Simulation summary

Q: What does r²SCAN give for the Ti–vacancy pair moving on the Ni sublattice in nickel disilicide in Fm-3m (fluorite-type) (remark: In r2SCAN the search met a form with two or more host atoms on other elements' sites, 1.3 eV under the path's top; The r2SCAN search in 96 sites also met a path whose top is at only about 2.2 eV)?
A: The migration energy barrier E_mig (for transport at least along [1 0 1]) is 2.87 eV and the highest transition state energy for dopant hopping is 2.62 eV.

Task: estimate the r2SCAN+rVV10 result for the (001) surface of Br5 Te4 U1 in P-1 (Br termination above Br and Br, from the bulk band edges).
Answer: ionization energy 6.10 eV

Q: What does r2SCAN+rVV10 give for the (001) surface of manganese phosphorus trisulfide in C2/m (3 S termination above P)?
A: The surface formation energy is 0.14 J m⁻².

Q: What does r2SCAN with HSE06 band edges give for interstitial N in orthorhombic antiperovskite Ca3AsN (remark: further charges may be stable)?
A: The transition level ε(-1/+1) measured from the VBM is 0.29 eV and the transition level ε(-1/+1) measured down from the CBM is 1.41 eV.

Q: What does HSE06 give for the (1-10) surface of C10H8N14Zn in P-1 (N termination above half a layer of H, N (out of CN), CH (out of ZnC2H2N3), N, 2 C (out of C2N), N, N (out of C2N), C, H, ZnCHN3 (out of ZnC2H2N3), H, N, C (out of CN), half a layer of H, HN4, C, C and CH, from the bulk band edges)?
A: The ionization energy is 6.05 eV.

Q: What does HSE06 give for the (100) surface of zinc tantalum nitride ZnTa2N4 in Fd-3m (half a layer of Zn termination above 2 N, from the bulk band edges)?
A: The ionization energy is 5.78 eV.

Task: estimate the HSE06 result for the (10-17) surface of barium tin niobium oxide Ba6SnNb4O18 in R-3m (half a layer of O termination above NbO2, 2 O and Nb, from the bulk band edges).
Answer: electron affinity (EA) 1.59 eV

Q: What does r²SCAN give for the (100) surface of LaTa3O9 in C2/m (ending in half a plane of O over 2 O and Ta, from the bulk band edges)?
A: The ionization energy is 7.19 eV.